aniline adsorbed on Si(111), with one OH on each top Si atom, molecular adsorption, coverage 0.87 nm⁻² | RPBE-D3//r2SCAN+rVV10 (remark: not checked against measurements; an idealized termination) | adsorption energy (negative if bound) -0.79 eV
RuO<sub>4</sub> adsorbate on bixbyite In<sub>2</sub>O<sub>3</sub>(111) bearing 3.4 bridging F per nm² from fluorination, molecular adsorption, coverage 0.56 nm⁻² | r2SCAN+rVV10 (remark: not checked against measurements) | adsorption energy (negative if bound) -1.03 eV
acetylacetone (enol) adsorbed on bare Ge(111), with adatoms and rest atoms (2×2), molecular adsorption, coverage 0.60 nm⁻² | rev-vdW-DF2//r2SCAN+rVV10 (remark: the same calculation in r2SCAN+rVV10 missed its lab check) | adsorption energy (negative if bound) -0.43 eV
Si<sub>3</sub>H<sub>8</sub>(ads) on NiSi<sub>2</sub>(111) (Si-term., 1.7 PF<sub>3</sub>/nm² preadsorbed), slab cell with a surface area of 1.15 nm² | RPBE//rev-vdW-DF2 (remark: the same calculation in rev-vdW-DF2 missed its lab check on clean surfaces) | adsorption energy (negative if bound) 0.30 eV | change in adsorption energy from the clean surface (positive if weaker) 0.01 eV
N<sub>2</sub>H<sub>4</sub>/Ir(111) with 1.2 EtCp nm⁻² preadsorbed, slab cell with a surface area of 1.61 nm² | RPBE//rev-vdW-DF2 (remark: the same calculation in rev-vdW-DF2 missed its lab check on clean surfaces) | adsorption energy (negative if bound) -0.62 eV
HCHO adsorbed on Al/Cu-terminated η2-CuAl(001) (axes b < c < a) | optB88-vdW//rev-vdW-DF2 (remark: the same calculation in rev-vdW-DF2 missed its lab check) | adsorption energy (negative if bound) -2.32 eV | formation energy (against CH4(g), H2O(g) and H2(g)) -0.05 eV
SiH4 adsorbed on Si-terminated tetragonal WSi2(112) precovered with 8.0 Cl per nm², 1.24 nm² cell | rev-vdW-DF2 (remark: this method missed its lab check on clean surfaces; the surface itself rearranges; the layer rearranges into a lower form than its reference; may include a further rebuilding of the surface) | adsorption energy (negative if bound) -0.24 eV | change in adsorption energy from the clean surface (positive if weaker) 0.00 eV
O<sub>3</sub> on hydroxylated α-Al<sub>2</sub>O<sub>3</sub>(1-102) (4.1 terminal OH, 4.1 bridging OH per nm²), molecular adsorption, coverage 0.82 nm⁻² | rev-vdW-DF2//r2SCAN+rVV10 (remark: not checked against measurements) | adsorption energy (negative if bound) -0.90 eV
Ni(iPr-amd)2 adsorbed on Ni/Si-terminated NiSi(111) precovered with 2.6 H per nm², 1.54 nm² cell, iPr-amd: N,N'-diisopropylacetamidinate | RPBE//rev-vdW-DF2 (remark: the same calculation in rev-vdW-DF2 missed its lab check on clean surfaces; the layer rearranges into a higher form than its reference, and a lower one may exist) | adsorption energy (negative if bound) -0.01 eV
CH<sub>4</sub>/α-cristobalite SiO<sub>2</sub>(101) with 4.9 Cl nm⁻², molecular adsorption, coverage 0.61 nm⁻² | r2SCAN+rVV10 (remark: not checked against measurements) | adsorption energy (negative if bound) -0.14 eV
H<sub>2</sub>O on Ru(10-15) precovered with C10H14 (p-cymene) at 0.6 per nm², 1.69 nm² cell, cymene: p-cymene | rev-vdW-DF2 (remark: this method missed its lab check on clean surfaces; the search may have missed a lower arrangement of the layer) | adsorption energy (negative if bound) -0.81 eV
N<sub>2</sub>H<sub>4</sub> on Rh(111) at an initial Cp coverage of 1.3 nm⁻², slab cell with a surface area of 1.57 nm² | r2SCAN+rVV10//rev-vdW-DF2 (remark: the same calculation in rev-vdW-DF2 missed its lab check on clean surfaces; the slab's lower magnetic state isn't used) | adsorption energy (negative if bound) -1.48 eV